| Crystal | System | Functional | Remark | Result |
|---|---|---|---|---|
| pristine platinum (111) substrate | surface Pt atom (bonded to 9 Pt, and to Xe of the adsorbate; level with the adsorbate-free surface's top heavy atom) beside reacted XeF2 (split into Xe (on Pt) and 2 × F (on Pt)), at a coverage of 0.94/nm² | r2SCAN ΔSCF on r2SCAN+rVV10 geometries | its lab check passed, but had no case like this; other products may be lower | core-level Pt 4f7/2 binding energy (from the Fermi level, calibrated to one measured line) 70.75 eV; core-level Pt 4f7/2 binding-energy shift (relative to the substrate's own line) -0.31 eV; initial-state part of the Pt 4f7/2 shift (relative to the substrate's own line) -0.40 eV; final-state (screening) part of the Pt 4f7/2 shift (relative to the substrate's own line) 0.09 eV |
| clean GaAs(110) surface | Pt atom (bonded to 4 C, and to As of the surface) of intact adsorbed Pt(MeCp)Me3, at a coverage of 0.74/nm² | PBEsol ΔSCF on r2SCAN+rVV10 geometries | its lab check passed, but had no case like this; partly dissociated, with a bond stretched by over 18%; its calibration, in a metal, may not carry over; less sure for a transition metal in a compound | core-level Pt 4f7/2 binding energy (from the vacuum level of the adsorbate-free surface, calibrated to one measured line) 77.95 eV |